DFT results

## CaAgScF6 (P42nm, #102)
DFT-r2SCAN results
frequency of the highest phonon mode: 564 1/cm
highest zone-centre LO frequency: 564 1/cm
mean vibrational frequency: 238 1/cm
Debye temperature θ_D from the average phonon frequency: 457 K
largest frequency gap in the phonon band structure: 14 1/cm
ZPE: 44.3 meV atom⁻¹

## lithium orthoniobate (Pmn21, #31)
DFT-HSE06 results
high-frequency dielectric constant ε_∞: 2.99
refractive index n: 1.73
n_max − n_min: 0.056
sub-bandgap reflectance: 0.071
α_e: 8.48 Å³ per formula unit

## PrOBr (P4/nmm)
DFT-r2SCAN results
high-frequency dielectric constant ε_∞: 4.26
ε_ionic: 8.33
refractive index n: 2.06
n_max − n_min: 0.093
sub-bandgap reflectance: 0.121
α_e: 8.07 Å³ per formula unit

## InGa2As3 (Cc)
r2SCAN+rVV10 results
frequency of the highest phonon mode: 279 1/cm
highest zone-centre LO frequency: 279 1/cm
mean vibrational frequency: 170 1/cm
Debye temperature θ_D from the average phonon frequency: 326 K
largest frequency gap in the phonon band structure: 0 1/cm
ZPE: 31.6 meV atom⁻¹

## Ca3Al2P4 (C2/c), at 300 K
DFT-r2SCAN results
lattice contribution to the thermal conductivity: 2.6 W m-1 K-1
isotopically pure lattice thermal conductivity: 2.6 W m-1 K-1
lattice thermal conductivity including grain-boundary scattering (100 nm grains): 1.9 W m-1 K-1
lattice thermal diffusivity α_L: 1.6 mm²/s
constant-volume volumetric heat capacity ρc_v: 1.65 MJ/(m³ K)
heat-capacity-weighted phonon–phonon linewidth in per cent of frequency: 1.9

## Na5GaGe2 (P21/m, #11)
HSE06 with spin–orbit coupling results
undoped σ/τ along the least conducting axis at 300 K: 0.00098 ×10¹⁸ per Ω m s
undoped σ/τ along the least conducting axis at 600 K: 0.11 ×10¹⁸ per Ω m s
undoped σ/τ along the least conducting axis at 900 K: 0.68 ×10¹⁸ per Ω m s

## NaNbO2F2 (P21/c, #14), valence-band holes
HSE06 with spin–orbit coupling results
remark: The holes are so heavy that they may hop rather than move in bands, which the calculation assumes
S (300 K, doping 1e+18 cm⁻³): 783 μV/K
S (300 K, doping 1e+19 cm⁻³): 585 μV/K
S (300 K, doping 1e+20 cm⁻³): 386 μV/K
S (300 K, doping 1e+21 cm⁻³): 187 μV/K

## TlFeBr3 (Pnma)
r2SCAN+U+rVV10 results
Tl root mean square displacement (1D RMSD) at 0 K: 0.047 angstrom
Fe root mean square displacement (1D RMSD) at 0 K: 0.052 angstrom
Br root mean square displacement (1D RMSD) at 0 K: 0.049 angstrom

## CuHg2AlS4 (I-4), holes
HSE06 with spin–orbit coupling results
S (300 K, doping 1e+18 cm⁻³): 612 μV/K
S (300 K, doping 1e+19 cm⁻³): 415 μV/K
S (300 K, doping 1e+20 cm⁻³): 230 μV/K
S (300 K, doping 1e+21 cm⁻³): 84 μV/K

## NaPrTe2 (Fd-3m, #227)
r2SCAN+rVV10 results
remark: 4f levels left out
convex hull distance ΔE_hull: 0.0 meV atom⁻¹
density ρ: 5.22 g/cm^3
formation energy with SOC: -1.563 eV atom⁻¹

## BiIn2S4 (Imma, #74), XPS In 3d5/2 signal
DFT-HSE06 results
core-level binding energy referenced to the Fermi level: 442.01 eV

## Ba3ScRhO6 (R-3c, #167), temp. 300 K
DFT-r2SCAN results
lattice contribution to the thermal conductivity: 6.1 W m-1 K-1
isotopically pure lattice thermal conductivity: 6.1 W m-1 K-1
lattice thermal conductivity including grain-boundary scattering (100 nm grains): 4.3 W m-1 K-1
lattice thermal diffusivity α_L: 2.7 mm²/s
constant-volume volumetric heat capacity ρc_v: 2.25 MJ/(m³ K)
heat-capacity-weighted phonon–phonon linewidth in per cent of frequency: 1.5